DFT results

DFT-PBEsol predicts that XA-type CoFe₂Si has a power reflection coefficient at 589 nm of 63.32 %, a real refractive index (589 nm) of 3.470, an extinction coefficient at 589 nm of 4.227, a real refractive index (193 nm) of 1.923 and an extinction coefficient at 193 nm of 1.887.